Calculated properties

Sr2MnO4 [I4/mmm]; r²SCAN+U; axial strain εa (%) at a volume strain of 1%: 0.32; percent change in lattice parameter c per 1% change in volume: 0.36
BiInS3 [Pnma]; r²SCAN+rVV10; axial strain εa (%) at a volume strain of 1%: 0.43; percent change in lattice parameter b per 1% change in volume: 0.23; percent change in lattice parameter c per 1% change in volume: 0.34
α-GaPO4 [P3121]; r2SCAN; axial strain εa (%) at a volume strain of 1%: 0.40; percent change in lattice parameter c per 1% change in volume: 0.19
SrMo6S8 [R-3]; r2SCAN; axial strain εa (%) at a volume strain of 1%: 0.43; percent change in lattice parameter c per 1% change in volume: 0.14
CsCoF3 [C2/m]; r²SCAN+U; axial strain εa (%) at a volume strain of 1%: 0.37; percent change in lattice parameter b per 1% change in volume: 0.37; percent change in lattice parameter c per 1% change in volume: 0.27
LaCu2O4 [C2/c]; r2SCAN; axial strain εa (%) at a volume strain of 1%: 0.43; percent change in lattice parameter b per 1% change in volume: 0.14; percent change in lattice parameter c per 1% change in volume: 0.40
La6BiO12 [R-3]; r2SCAN (remark: In frozen waves, with the same functional and other k-points, the mode nearest to the one at 80 cm⁻¹ lies at 90, so that frequency is doubtful); axial strain εa (%) at a volume strain of 1%: 0.34; percent change in lattice parameter c per 1% change in volume: 0.33
TiTaN2 [P4/mmm]; r2SCAN; axial strain εa (%) at a volume strain of 1%: 0.34; percent change in lattice parameter c per 1% change in volume: 0.32
Ti5Sn3 [P6_3/mcm]; r2SCAN; axial strain εa (%) at a volume strain of 1%: 0.30; percent change in lattice parameter c per 1% change in volume: 0.39
Fe3O4 [Imma]; r²SCAN+U; axial strain εa (%) at a volume strain of 1%: 0.33; percent change in lattice parameter b per 1% change in volume: 0.33; percent change in lattice parameter c per 1% change in volume: 0.34
T2-MgAl2C2; r2SCAN; axial strain εa (%) at a volume strain of 1%: 0.27; percent change in lattice parameter c per 1% change in volume: 0.47
Ba3Mo2O8 [C2]; r²SCAN+U; axial strain εa (%) at a volume strain of 1%: 0.48; percent change in lattice parameter b per 1% change in volume: 0.34; percent change in lattice parameter c per 1% change in volume: 0.19
HgZn3Se4 [Pmn21]; r²SCAN+rVV10; axial strain εa (%) at a volume strain of 1%: 0.36; percent change in lattice parameter b per 1% change in volume: 0.35; percent change in lattice parameter c per 1% change in volume: 0.29
RbLi(BH4)2 [Cmc2_1]; r2SCAN; axial strain εa (%) at a volume strain of 1%: 0.21; percent change in lattice parameter b per 1% change in volume: 0.50; percent change in lattice parameter c per 1% change in volume: 0.29
La2ZnIrO6 [P2_1/c]; r2SCAN; axial strain εa (%) at a volume strain of 1%: 0.21; percent change in lattice parameter b per 1% change in volume: 0.51; percent change in lattice parameter c per 1% change in volume: 0.26
Sr4Ti3O10 [I4/mmm]; r2SCAN; axial strain εa (%) at a volume strain of 1%: 0.33; percent change in lattice parameter c per 1% change in volume: 0.35
η2-CuAl [C2/m]; r2SCAN; axial strain εa (%) at a volume strain of 1%: 0.38; percent change in lattice parameter b per 1% change in volume: 0.30; percent change in lattice parameter c per 1% change in volume: 0.40
Ba2BiSb2 [Immm]; r²SCAN+rVV10; axial strain εa (%) at a volume strain of 1%: 0.30; percent change in lattice parameter b per 1% change in volume: 0.36; percent change in lattice parameter c per 1% change in volume: 0.34
HfMn6Ge6 [P6/mmm]; r2SCAN; axial strain εa (%) at a volume strain of 1%: 0.35; percent change in lattice parameter c per 1% change in volume: 0.30
La2SnO2 [I4/mmm]; r2SCAN; axial strain εa (%) at a volume strain of 1%: 0.29; percent change in lattice parameter c per 1% change in volume: 0.43
Bi6WO12 [R-3]; r²SCAN+rVV10; axial strain εa (%) at a volume strain of 1%: 0.39; percent change in lattice parameter c per 1% change in volume: 0.21
RuSiP3O11 [R-3c]; r2SCAN; axial strain εa (%) at a volume strain of 1%: 0.41; percent change in lattice parameter c per 1% change in volume: 0.18
Zr2CuGe4 [Cmcm]; r2SCAN; axial strain εa (%) at a volume strain of 1%: 0.29; percent change in lattice parameter b per 1% change in volume: 0.42; percent change in lattice parameter c per 1% change in volume: 0.28
γ2-CoZn13; r2SCAN; axial strain εa (%) at a volume strain of 1%: 0.24; percent change in lattice parameter b per 1% change in volume: 0.43; percent change in lattice parameter c per 1% change in volume: 0.33
clinopyroxene MgGeO3; r2SCAN; axial strain εa (%) at a volume strain of 1%: 0.36; percent change in lattice parameter b per 1% change in volume: 0.42; percent change in lattice parameter c per 1% change in volume: 0.28
TiFe6Ge6 [P6/mmm]; r2SCAN; axial strain εa (%) at a volume strain of 1%: 0.34; percent change in lattice parameter c per 1% change in volume: 0.31
ScNiSi [Pnma]; r2SCAN; axial strain εa (%) at a volume strain of 1%: 0.41; percent change in lattice parameter b per 1% change in volume: 0.29; percent change in lattice parameter c per 1% change in volume: 0.30
IrP3O9 [P-1]; r2SCAN; axial strain εa (%) at a volume strain of 1%: 0.19; percent change in lattice parameter b per 1% change in volume: 0.47; percent change in lattice parameter c per 1% change in volume: 0.31
Sr2NI [R-3m]; r²SCAN+rVV10; axial strain εa (%) at a volume strain of 1%: 0.32; percent change in lattice parameter c per 1% change in volume: 0.37
BaMn3(PO4)3 [Imma]; r²SCAN+U; axial strain εa (%) at a volume strain of 1%: 0.26; percent change in lattice parameter b per 1% change in volume: 0.41; percent change in lattice parameter c per 1% change in volume: 0.33
SrIn2P2 [P6_3/mmc]; r²SCAN+rVV10; axial strain εa (%) at a volume strain of 1%: 0.33; percent change in lattice parameter c per 1% change in volume: 0.33
Y5Pt3 [P6_3/mcm]; r2SCAN; axial strain εa (%) at a volume strain of 1%: 0.22; percent change in lattice parameter c per 1% change in volume: 0.56